formula, space group, case, functional, remark, result, expt.
Ti3Ir2NiAl3, "P-62m, no. 189", -, r²SCAN, without LO-TO splitting, highest phonon wavenumber at q = 0 (without LO–TO splitting) 378 cm-1, -
Ag2ZnGeTe4, "I-42m, no. 121", -, r²SCAN+SOC, -, V/N 31 Å³ per atom, -
Ti3Nb2Co, P4/mmm, -, GGA-PBEsol, -, V/N 15 Å³ per atom, -
Ga4Al4TeSe7, "P3m1, no. 156", +2% axial strain in the [11-20] direction, rVV10, without LO-TO splitting, highest phonon wavenumber at q = 0 (without LO–TO splitting) 431 cm-1, -
indium(II) telluride-I, -, -, GGA-PBEsol, -, E_f -0.3 eV atom⁻¹, "formation enthalpy = -17.2 kcal/mol, or -0.373 eV/atom (298 K)"
BaCu2Sn2, "C2/m, no. 12", -, PET-MAD-S 1.6 (machine-learned potential), without LO-TO splitting, highest phonon wavenumber at q = 0 (without LO–TO splitting) 211 cm-1, -
HfZr4Cu, P4/mmm, -, GGA-PBEsol, without LO-TO splitting, highest phonon wavenumber at q = 0 (without LO–TO splitting) 187 cm-1, -
Rb2TeBr3Cl3, "Cm, no. 8", -, GGA-PBEsol, -, E_f -1.3 eV atom⁻¹, -
CaAg2In, "Fm-3m, no. 225", -, HSE06, doubtful: it includes the strain energy of another functional's geometry, E_f -0.3 eV atom⁻¹, -
CdHg5S2Se4, "P1, no. 1", -, r²SCAN, -, Hg–neighbour distance averaged over the 4 closest atoms 2.643 angstrom, -
Nb6RuAu, Pm-3, -, r²SCAN, -, a-axis lattice constant 5.179 angstrom; ρ 10.23 g/cm³; average nearest-neighbor distance ⟨d_NN⟩ 2.625 angstrom, -
Cd2Zn2SSe3, Amm2, -, CAM-B3LYP, -, bulk elastic modulus 61 GPa, -
Y3ScC2, "R-3m, no. 166", -, HSE12s, -, computed E_g 0.0 eV, -
CaCd2Al2Se6, "P1, no. 1", at the lattice parameters of CaMg2Al2Se6, r²SCAN, -, "softest optical mode frequency at q = 0 (negative if unstable) 40.63 cm-1; orientationally averaged electronic relative permittivity ε_r,∞ 5.235; direction-averaged n(0) 2.288", -
MgZn4Se2Te3, "R3m, no. 160", +2% axial strain in the [1-100] direction, SevenNet-l3i5 (machine-learned potential), -, softest optical mode frequency at q = 0 (negative if unstable) 29.00 cm-1, -
Cs2Sr2PBi, "P4mm, no. 99", biaxially strained by -1.5% in the (100) plane, HSE06, -, computed minimum direct band gap 1.564 eV, -
InAl3As2Sb2, "R3m, no. 160", -, r²SCAN+SOC, -, E_f -0.4 eV atom⁻¹, -
LaSc4, I4/mmm, +1.2% uniaxial strain along [001], GGA-PBEsol, without LO-TO splitting, highest phonon wavenumber at q = 0 (without LO–TO splitting) 205 cm-1, -
BaZnNiGa, R3m, -, MACE-MPA-0 (machine-learned potential), -, softest optical mode frequency at q = 0 (negative if unstable) 43.93 cm-1, -
Cs2AsF5, "I4mm, no. 107", -, GGA-PBEsol, -, Hill-averaged shear modulus G_H 6.83 GPa; modulus of elasticity (Hill average) 18.06 GPa; elastic stiffness c11 24.12 GPa; elastic stiffness c12 10.24 GPa; elastic stiffness c13 13.51 GPa, -
AgBTe2, "C2/m, no. 12", -, r²SCAN+D3(BJ), -, DOS within ~0.2 eV of E_F 0.275 states/eV per atom, -
ScSbSe3, P21/m, -, LDA, -, V/N 25 Å³ per atom, -
Ca2La4CoNi3, Cm, -, GGA-PBEsol, -, "DOS within ~0.4 eV of E_F 0.896 states/eV per atom; Hill-averaged shear modulus G_H 14.19 GPa; modulus of elasticity (Hill average) 38.23 GPa; highest phonon frequency at q = 0 for the cell used in the calculation 170.6 cm-1; E_mix (ref. CaLa2Ni2 and CaLa2Co2, both Cmmm) -0.744 meV/atom; polycrystalline Poisson's ratio ν (Hill average) 0.347", -
WGa, "Cmcm, no. 63", -, MACE-MPA-0 (machine-learned potential), -, V/N 15 Å³ per atom, -